We ran r2SCAN+rVV10 on TaCl5 adsorbed on Si(100)-(2×1), with one F on each dimer atom (coverage 0.85 per nm², intact) and found that its deformation energy of the substrate is 0.23 eV, its molecular deformation energy on adsorption is 0.26 eV, its interaction energy between the deformed adsorbate and the deformed surface is -1.25 eV, its E_ads,nl (nonlocal dispersion part of the adsorption energy) is -0.54 eV, its ZPE change on adsorption is 0.02 eV and its harmonic wavenumber of the highest-frequency adsorbate mode is 422 cm-1.
We ran r²SCAN on the 15 O atoms (those within 4 Å of the defect) at an O vacancy holding two H (charge 0; as two H on metals; the missing O was bonded to 1 In, 1 Ga and 1 Zn; nearest metals Ga at 2.2 Å, Zn at 2.2 Å, In at 2.3 Å, Zn at 3.3 Å and Zn at 3.5 Å) in amorphous In-Ga-Zn oxide (In:Ga:Zn = 1:3:6) (remark: not checked against measurements; a learned potential made the glass) and found that its average initial-state O 1s core-level binding energy shift relative to the same atoms in the defect-free structure is -0.04 eV.
When the Al_i defect in YAl3 (space group P6_3/mmc, #194) is calculated with PBEsol + transition-state theory with r2SCAN vibrations (remark: the same calculation in r2SCAN missed its lab check on diffusion in compounds), the log10 D_defect (cm²/s) at 300 °C, in-plane (⊥ c) is -2.5.
When an F atom (bonded to Mo; F-Mo 1.86 Å) of intact adsorbed MoF6 on uncovered (0001) face of cobalt (adsorbed at a surface density of 1.19 × 10¹⁴ per cm²) is calculated with r2SCAN ΔSCF on r2SCAN+rVV10 geometries (remark: its lab check passed, but had no case like this; at best metastable, as a reacted form is lower; a charge-transfer final state, so the main line may lie higher), the F 1s XPS peak position on a Fermi-referenced binding-energy scale calibrated with one measured line is 683.08 eV.
We ran HSE06 ΔSCF on r2SCAN geometries on the P_N–P_N center in gallium mononitride (GaN) (charge +2, atom: Ga with 2 N at 1.85 Å, 2 P at 2.26 Å and 1 Ga at 2.71 Å, 2.3 Å from the defect) (remark: such values missed their lab check, which had only other elements) and found that its Ga 2p BE shift vs. pristine crystal is 1.38 eV.
We ran rev-vdW-DF2//r2SCAN+rVV10 on the reaction BuPO3H2 → O2P(OH)Bu* + H* (by O-H scission; BuPO3H2 = butylphosphonic acid) on model Ru native oxide: disordered RuO2 overlayer on Ru(0001), 3.8 OH per nm² (in-plane cell area 1.57 nm²) (remark: r2SCAN+rVV10 missed its lab check on barriers; a lower path may exist; a lower, reacted state exists; a structure isn't fully relaxed; its electronic state is in doubt; one patch of a glass that a learned potential made) and found that its barrier height measured from the adsorbed state is 0.23 eV.
When LiRhSn4 (space group I4/mcm) (r2SCAN structure) is calculated with PBEsol, the vF (Fermi-surface average) is 6.66 ×10⁵ m/s.
We ran rev-vdW-DF2 with HSE06 band edges on the H_P defect in indium monophosphide (InP) (each chemical potential set to the energy per atom of the pure element) (remark: not checked against measurements) and found that its ΔHf (EF = E_VBM + Eg/2) is 2.24 eV and its most stable charge state with the Fermi level at midgap is 0.00 e.